Calculations on a Zn atom (bonded to 4 O; 2.45 Å from the defect) at an O vacancy (charge 0; the missing O was bonded to 2 In and 2 Zn; nearest metals Zn at 1.6 Å, In at 1.7 Å, In at 2.4 Å, Zn at 2.4 Å and Zn at 3.7 Å) in In-Ga-Zn oxide (amorphous, 2:1:3 metal atomic ratio) with DFT (r2SCAN) (remark: such values missed their lab check; a learned potential made the glass) yield a nuclear quadrupole coupling constant C_Q of ⁶⁷Zn of 24.9 MHz and a η_Q of 0.53.
Calculations on a Zn atom (neighbours O at 1.95, 2.02, 2.04 and 2.24 Å; H at 1.82 Å; nearest metal In at 2.93 Å; 1.82 Å from the defect) at an O vacancy holding two H (charge 0; as two H on metals; the missing O was bonded to 2 In, 1 Ga and 1 Zn; nearest metals In at 2.1 Å, Zn at 2.2 Å, Ga at 2.3 Å, In at 2.6 Å and Zn at 3.0 Å) in amorphous InGaZnO4 with HSE06 on r2SCAN geometries (remark: such values missed their lab check; a learned potential made the glass) yield a nuclear quadrupole coupling constant C_Q of ⁶⁷Zn of -13.9 MHz and a η_Q of 0.81.